First-principles data

With HSE06 on r2SCAN geometries, we obtain for a Ga atom (bonded to 4 O; 3.78 Å from the defect) at an O vacancy (charge +2; the missing O was bonded to 1 In and 2 Ga; nearest metals Ga at 2.2 Å, In at 2.5 Å, Ga at 2.7 Å, Ga at 3.2 Å and In at 3.7 Å) in melt-quenched amorphous InGaZnO4 (quench rate 3 K/ps) (remark: such values missed their lab check; a learned potential made the glass; includes a lasting rearrangement of the glass) a C_Q (e²qQ/h) of ⁷¹Ga of 6.2 MHz.